With rev-vdW-DF2, we obtain for ruthenium cluster (n = 6) on a bare monoclinic-phase HfO2(-111) substrate (lowest-energy structure found, unreacted with the surface) (remark: the same calculation in r2SCAN+rVV10 missed its lab check; rests on an intact structure that is metastable against reacting with the surface) a binding energy per atom relative to isolated adatoms (positive = bound) of 1.93 eV and a dissociation energy for loss of one atom as an isolated adatom of 2.77 eV.